Simulation summary

compound	symmetry	system	theory	remark	result
Hf3S2Se2Te2	C2	nanosheet, 2 layers	r2SCAN+D3(BJ)	-	cleavage energy 0.31 J/m²
TaN	P-62m	H incorporated on the N sublattice (HN), 1 in 18	r2SCAN	-	unit-cell edge length a 5.190 Å; unit-cell edge length c 2.922 Å; average nearest-neighbor distance at the 5-coordinate dopant site 2.125 Å; relative change in volume per atom -0.271 %
Cu2InSn	Pmmn	(100) surface, 8.1 Å film	r2SCAN+D3(BJ)	-	γ_surf 1.24 J/m²
Tl2YRbCl6	R3	neutral Tl monovacancy (VTl) (site 2 of 2), 30-atom cell	PBEsol	doubtful: the moment doesn't fit the electron count, so bands are partly filled on this k-mesh	M_tot per cell 0.552 μB; maximum local spin moment 0.104 μB
perovskite GaLuO3	Pnma	-	HSE12s+SOC	-	computed E_gap 6.10 eV
AuLaSb	P63/mmc	Bi incorporated on the Sb sublattice (BiSb), 1 in 12	r2SCAN	-	computed energy gap between occupied and unoccupied states 0.000 eV
rock-salt ScS	Fm-3m	Li substituting for Sc, 6.25% Li	PBEsol	-	density of states N(E) averaged over approximately EF ± 0.4 eV 0.478 states/eV per atom
RhAs (100) surface	Pnma	14.1 Å film	r2SCAN	-	mean nearest-neighbour distance 2.421 Å; separation of the film's two opposite outermost atomic planes 13.51 Å; shortest interatomic distance d_min 2.376 Å